First-principles data

According to r2SCAN+D3(BJ), SnSTe (space group P3m1, #156) has a D(E) averaged from about 0.2 eV below to about 0.2 eV above E_F of 0.232 states/eV per atom. According to MS0, GaNi6Si (space group P4/mmm, #123) has a D(E) averaged from about 0.2 eV below to about 0.2 eV above E_F of 0.494 states/eV per atom, a spin polarisation near the Fermi level of -53.61 % and a maximum atom-resolved spin moment of 0.318 μ_B. At the WC level, In3GeN (space group Pm-3m, #221) (under 12 GPa) shows a D(E) averaged from about 0.2 eV below to about 0.2 eV above E_F of 0.203 states/eV per atom. At the vdW-DF-C09 level, ScCo5 (space group P6/mmm, #191) shows a D(E) averaged from about 0.2 eV below to about 0.2 eV above E_F of 1.609 states/eV per atom, a spin polarisation near the Fermi level of -64.43 % and a maximum atom-resolved spin moment of 1.355 μ_B. According to DFT-PBEsol, UFeGa (space group P-62m, #189) (+2.4% [0001] uniaxial strain) has a D(E) averaged from about 0.2 eV below to about 0.2 eV above E_F of 1.700 states/eV per atom, a spin polarisation near the Fermi level of 31.02 %, a maximum atom-resolved spin moment of 0.806 μ_B, a strain energy E_s of 4.036 meV/atom and a uniaxial stress (+ tensile, − compressive) of 3.175 GPa. According to DFT-PBEsol, LaCuAg3Si2 (space group Amm2, #38) has a D(E) averaged from about 0.2 eV below to about 0.2 eV above E_F of 0.327 states/eV per atom. According to DFT (r2SCAN), Ir3Pt4 (space group Imm2) has a D(E) averaged from about 0.2 eV below to about 0.2 eV above E_F of 1.360 states/eV per atom. According to SCAN, TaNb2As3 (space group Immm, #71) (under 3 GPa) has a D(E) averaged from about 0.2 eV below to about 0.2 eV above E_F of 0.730 states/eV per atom. According to DFT-PBEsol, MoCo2NiSi5 (space group Cm, #8) (+0.5% [001] uniaxial strain) has a D(E) averaged from about 0.2 eV below to about 0.2 eV above E_F of 0.169 states/eV per atom, a strain energy E_s of 0.246 meV/atom and a uniaxial stress (+ tensile, − compressive) of 1.198 GPa. According to DFT-PBEsol, MgPd5Al2 (space group I4/mmm, #139) has a D(E) averaged from about 0.2 eV below to about 0.2 eV above E_F of 0.334 states/eV per atom, a Hill shear modulus of 59.12 GPa, a Hill Young's modulus E_H of 157.3 GPa, an elastic constant C11 of 221.8 GPa, an elastic constant C12 of 108.7 GPa and an elastic constant C13 of 134.7 GPa. According to EV93, AlTa2Nb4 (space group C2/m, #12) has a D(E) averaged from about 0.2 eV below to about 0.2 eV above E_F of 0.969 states/eV per atom. According to HSEsol, Ba2Pt3CuSn4 (space group P-4m2, #115) (under 1 GPa) has a D(E) averaged from about 0.2 eV below to about 0.2 eV above E_F of 0.409 states/eV per atom. At the DFT-PBEsol level, CoRhAu (space group P4/nmm, #129) shows a D(E) averaged from about 0.2 eV below to about 0.2 eV above E_F of 1.326 states/eV per atom, a spin polarisation near the Fermi level of -21.54 %, a maximum atom-resolved spin moment of 1.708 μ_B and a local orbital moment on the most magnetic species of 0.061 μ_B. According to SOGGA, PdAgSn (space group P4/nmm, #129) has a D(E) averaged from about 0.2 eV below to about 0.2 eV above E_F of 0.424 states/eV per atom. According to DFT-PBEsol, Sc6AlSn (space group P4/mmm, #123) (+4.5% shear, axes [001] and [100]) has a D(E) averaged from about 0.2 eV below to about 0.2 eV above E_F of 1.632 states/eV per atom, a strain energy E_s of 7.053 meV/atom and a τ_shear of 2.322 GPa. At the DFT-PBEsol level, CaAuSb (space group P63mc, #186) (remark: doubtful: the average over energy may be far from the value at the Fermi level itself, and can even change the other way) shows a D(E) averaged from about 0.2 eV below to about 0.2 eV above E_F of 0.059 states/eV per atom.